Within HSE06 at r²SCAN's lattice, nitrogen incorporated on the oxygen sublattice adjacent to phosphorus incorporated on the silicon sublattice in α-quartz SiO2 (charge 0, C1 symmetry, local vibrational mode: the 3rd highest of 3, in a phonon gap) (remark: its lab check passed, but had no case like this) is found to have a vibrational frequency in the harmonic approximation of 1026 cm⁻¹.

The band of the rock of SiH3 bonded to Si (the lower in wavenumber of 2 such; one mode per cell) at the reacting site after the step Si2H6(g) → Si2H5* + H* (at the two atoms of one dimer (bare Si and bare C)) on clean Si(001)-2×1 (2.4 nm² cell) was studied in r²SCAN+rVV10 (remark: the product may have lower forms), where its vibrational frequency in the harmonic approximation equals 476 cm⁻¹.

The band of the Mo-O stretch of O bonded to Hf and Mo (the higher in wavenumber of 2 such; one mode per cell) at the reacting site after the step MoO2Cl2 → MoO2Cl* + Cl* on clean monoclinic HfO2(-111) surface (1.3 nm² per periodic cell) was studied in DFT (PBEsol) (remark: such values missed their lab check in r2SCAN+rVV10; the product may have lower forms), where its vibrational frequency in the harmonic approximation equals 915 cm⁻¹.

Within r2SCAN meta-GGA, boron incorporated on the silicon sublattice adjacent to fluorine incorporated on the carbon sublattice in 4H-SiC (4H polytype, charge +2, Cs symmetry, local vibrational mode: the 2nd highest of 2, mostly of atoms other than the defect's B and F, in a phonon gap) (remark: its lab check passed, but had no case like this) is found to have a vibrational frequency in the harmonic approximation of 683 cm⁻¹ and an ω_harm (defect B: ¹¹B → ¹⁰B) of 684 cm⁻¹.

The band of the umbrella of CH3 bonded to Si (2 modes per cell) at the reacting site after the step N-H* + SiMe2(NMe2)2 → N-SiMe2(NMe2)* + HNMe2 on β-Si3N4(0001) with 6.0 NH2 and 6.0 NH per nm² (1.5 nm² cell) was studied in r²SCAN+rVV10 (remark: such values missed their lab check in r2SCAN+rVV10; the product may have lower forms), where its ω_harm (intensity-weighted mean) equals 1262 cm⁻¹ and its harmonic wavenumber ν̃ of the deuterated analogue (D instead of H) equals 1001 cm⁻¹.

Within DFT (PBEsol), the band of the C-C stretch of CH bonded to two C and Ru (mixed with the bend of CH bonded to two C and Ru; the highest in wavenumber of 4 such; 2 modes per cell) at the reacting site after the step aniline → NHPh* + H* (aniline dissociates at a bond to H) on clean Ru(0001) surface (1.0 nm² per periodic cell) (remark: such values missed their lab check in r2SCAN+rVV10; the product may have lower forms) is found to have an ω_harm (intensity-weighted mean) of 1420 cm⁻¹.